DFT results

compound; space group; method; net magnetic moment μ [μB/atom]
orthorhombic NiAuB; Cmcm, #63; r2SCAN; 0.0
orthorhombic TiTaMn₆; Pmm2, #25; r2SCAN; 0.0